Calculated properties

r²SCAN and r²SCAN+rVV10 predicts that ScOBr [Pmmn] has an electronic permittivity of 3.82, an ionic permittivity of 5.02, a refractive index of 1.96, a birefringence of 0.215, a reflectance below the gap of 0.104 and an electronic polarisability of 6.99 Å³ per formula unit.